Simulation summary

With vdW-DF3-opt1, we obtain for Au4Cu2Zn3 (C2/m) (remark: doubtful: it includes the strain energy of another functional's geometry) an E_form of -0.14 eV/atom.

Calculations on Pb4SnSSe4 (I4/m) with GGA-PBEsol yield an E_form of -0.51 eV/atom.

With r²SCAN, we obtain for Mo12Sn3Pb (Fm-3) an E_form of 0.15 eV/atom.

With BEEF-vdW, we obtain for Mg5Sb (Cmmm) (remark: doubtful: it includes the strain energy of another functional's geometry) an E_form of -0.08 eV/atom.